MgCdTeSe (Cc, monoclinic) was studied in r2SCAN+rVV10, where its √⟨u_a²⟩ of Te at 298 K equals 0.125 Å, its rms displacement u_rms of Te along [010] at T = 298 K equals 0.130 Å, its r.m.s. amplitude of thermal vibration of Te along the c-axis at T = 298 K equals 0.128 Å, its √⟨u_a²⟩ of Se at 298 K equals 0.124 Å, its rms displacement u_rms of Se along [010] at T = 298 K equals 0.129 Å and its r.m.s. amplitude of thermal vibration of Se along the c-axis at T = 298 K equals 0.119 Å.